First-principles data

r2SCAN meta-GGA gives a Si atom occupying an Al lattice site in aluminium antimonide (charge state -1, Si relaxed off-center, resembling an interstitial–vacancy pair) a minimum principal value of the onsite force-constant tensor Φ_ii of the silicon atom of 3.9 eV/Å², an on-site force constant of Si along the intermediate principal axis of 8.1 eV/Å² and a largest eigenvalue of the on-site force-constant matrix of Si of 8.2 eV/Å².

r2SCAN meta-GGA predicts that interstitial Si in beta-Ga2O3 [C2/m] (charge +4) (remark: rough, as a distortion around the defect is nearly unstable) has a minimum principal value of the onsite force-constant tensor Φ_ii of the silicon atom of 38.8 eV/Å², an on-site force constant of Si along the intermediate principal axis of 41.3 eV/Å² and a largest eigenvalue of the on-site force-constant matrix of Si of 48.2 eV/Å².